{"formula": "Fe₅Co₃", "sg": "C2/m, No. 12", "case": "+2.4% (001) biaxial strain", "xc": "MEAM (force field)", "energy relative to the unstrained cell [meV/atom]": 12.96, "mean in-plane stress, positive in tension [GPa]": 7.223}
{"formula": "Mn₂SnMoO₇", "sg": "Cm, No. 8", "case": "+1% (001) biaxial strain", "xc": "MACE-MPA-0 (machine-learned potential)", "remark": "doubtful: it relaxed to a cell whose proportions differ from the given one's by over 8%", "energy relative to the unstrained cell [meV/atom]": 1.149, "mean in-plane stress, positive in tension [GPa]": 1.302}
{"formula": "Cr3Si-type Nb₃Sb", "case": "-1.2% (001) biaxial strain", "xc": "DFT-LDA", "energy relative to the unstrained cell [meV/atom]": 6.512, "mean in-plane stress, positive in tension [GPa]": -5.014}
{"formula": "Hf5Co4Ni", "sg": "P4/mmm", "case": "+3% biaxial strain in the (001) plane, other dimensions held", "xc": "DFT (PBEsol)", "remark": "doubtful", "energy relative to the unstrained cell [meV/atom]": 36.17}
{"formula": "Sc3GaN4", "sg": "P4/mmm", "case": "+2.4% shear strain between [100] and [001]", "xc": "DFT (PBEsol)", "energy relative to the unstrained cell [meV/atom]": 3.080, "shear stress [GPa]": 3.805}
{"formula": "In₂PbP₂", "sg": "Cmcm, No. 63", "case": "under uniaxial strain of +1.6% in the [100] direction, other dimensions fixed", "xc": "PET-OMat-S (machine-learned potential)", "energy relative to the unstrained cell [meV/atom]": 1.947, "uniaxial stress, positive in tension [GPa]": 1.466}
{"formula": "Ga₃AlSb₄", "sg": "Pmm2, No. 25", "case": "under uniaxial strain of -0.75% in the [010] direction", "xc": "PET-MAD-S 1.6+D3(BJ) (machine-learned potential)", "energy relative to the unstrained cell [meV/atom]": 0.372, "uniaxial stress, positive in tension [GPa]": -0.559}
{"formula": "K2NiF4-type Sr₂TiO₄", "case": "ε_biax = +1.5% in the (100) plane, all other strains zero", "xc": "PET-MAD-S 1.6+D3(BJ) (machine-learned potential)", "energy relative to the unstrained cell [meV/atom]": 6.034, "mean in-plane stress, positive in tension [GPa]": 4.606}
{"formula": "wolframite-type ScTaO₄", "sg": "P2/c, No. 13", "case": "under uniaxial strain of +3% in the [001] direction", "xc": "SevenNet-l3i5 (machine-learned potential)", "energy relative to the unstrained cell [meV/atom]": 6.746, "uniaxial stress, positive in tension [GPa]": 6.133}
{"formula": "Cs2RbI3", "sg": "I4/mmm", "case": "+1.5% uniaxial strain along [001]", "xc": "PBE+D3(BJ)", "energy relative to the unstrained cell [meV/atom]": 0.918, "uniaxial stress, positive in tension [GPa]": 0.350}
{"formula": "TiPtSiGe", "sg": "Pmn2₁, No. 31", "case": "under uniaxial strain of +2% in the [100] direction", "xc": "PET-OMat-S (machine-learned potential)", "energy relative to the unstrained cell [meV/atom]": 1.277, "uniaxial stress, positive in tension [GPa]": 1.314}
{"formula": "VSn₂", "sg": "Fddd, No. 70", "case": "under uniaxial strain of +0.8% in the [010] direction", "xc": "PET-OMAD-S (machine-learned potential)", "energy relative to the unstrained cell [meV/atom]": 0.500, "uniaxial stress, positive in tension [GPa]": 1.038}
{"formula": "W₂Se₃Te", "sg": "Imm2, No. 44", "case": "ε_biax = -3.6% in the (010) plane, all other strains zero", "xc": "PET-OMat-S+D3(BJ) (machine-learned potential)", "energy relative to the unstrained cell [meV/atom]": 38.06, "mean in-plane stress, positive in tension [GPa]": -8.552}
{"formula": "ZrSiC₂", "sg": "R3m, No. 160", "case": "under uniaxial strain of +0.75% in the [0001] direction", "xc": "DFT (PBEsol)", "energy relative to the unstrained cell [meV/atom]": 0.726, "uniaxial stress, positive in tension [GPa]": 2.337}
{"formula": "TaSF₂", "sg": "P4/mmm, No. 123", "case": "+1% (001) biaxial strain", "xc": "PET-MAD-S 1.6 (machine-learned potential)", "energy relative to the unstrained cell [meV/atom]": 3.161, "mean in-plane stress, positive in tension [GPa]": 2.566}
{"formula": "LiAgCl₂", "sg": "R-3m, No. 166", "case": "under uniaxial strain of +1.6% in the [1-100] direction, other dimensions fixed", "xc": "SevenNet-l3i5 (machine-learned potential)", "energy relative to the unstrained cell [meV/atom]": 0.731, "uniaxial stress, positive in tension [GPa]": 0.725}
{"formula": "Nb₃W₃C₂N₄", "sg": "Cm, No. 8", "case": "ε_biax = +2.25% in the (001) plane, all other strains zero", "xc": "SevenNet-0 (machine-learned potential)", "energy relative to the unstrained cell [meV/atom]": 19.02, "mean in-plane stress, positive in tension [GPa]": 12.17}
{"formula": "FePt2Ni9", "sg": "P4/mmm", "case": "-1% uniaxial strain along [001]", "xc": "PET-OMat-S (machine-learned potential)", "energy relative to the unstrained cell [meV/atom]": 0.569, "uniaxial stress, positive in tension [GPa]": -1.535}
{"formula": "W₂MoO₉", "sg": "Cmmm, No. 65", "case": "under uniaxial strain of +3% in the [001] direction", "xc": "SevenNet-0 (machine-learned potential)", "energy relative to the unstrained cell [meV/atom]": 20.74, "uniaxial stress, positive in tension [GPa]": 14.90}
{"formula": "HfSSe", "sg": "P3m1, No. 156", "case": "under uniaxial strain of -0.75% in the [1-100] direction", "xc": "DFT-LDA", "energy relative to the unstrained cell [meV/atom]": 0.649, "uniaxial stress, positive in tension [GPa]": -1.000}
{"formula": "SrPbHf₂O₆", "sg": "Amm2, No. 38", "case": "under uniaxial strain of -2.4% in the [010] direction", "xc": "PET-OMat-S+D3(BJ) (machine-learned potential)", "energy relative to the unstrained cell [meV/atom]": 6.303, "uniaxial stress, positive in tension [GPa]": -6.051}
{"formula": "Cd₃HgZn₂S₆", "sg": "Cm, No. 8", "case": "under uniaxial strain of +1.2% in the [100] direction", "xc": "Stillinger-Weber (force field)", "energy relative to the unstrained cell [meV/atom]": 0.812, "uniaxial stress, positive in tension [GPa]": 0.973}
{"formula": "HfZr", "sg": "P-6m2, No. 187", "case": "ε_biax = +2% in the (0001) plane, all other strains zero", "xc": "SevenNet-l3i5 (machine-learned potential)", "energy relative to the unstrained cell [meV/atom]": 10.97, "mean in-plane stress, positive in tension [GPa]": 3.638}
{"formula": "Na₂In₂S₃", "sg": "C2/m, No. 12", "case": "+0.8% (010) biaxial strain", "xc": "DFT (PBE)", "energy relative to the unstrained cell [meV/atom]": 0.471, "mean in-plane stress, positive in tension [GPa]": 0.471}